Simulation summary

[transition-state theory on RPBE with PBEsol's prefactor] Ru monomer on Mo(110) with a quarter of the first-layer atoms replaced by Cr (remark: not checked against measurements; the added element's arrangement is assumed): surface-diffusion hop rate per path, lowest-barrier direction, 25 °C = 0.0057 s⁻¹, surface-diffusion hop rate per path, lowest-barrier direction, 100 °C = 4.8 s⁻¹, surface-diffusion hop rate per path, lowest-barrier direction, 250 °C = 10000 s⁻¹, surface-diffusion hop rate per path, lowest-barrier direction, 400 °C = 740000 s⁻¹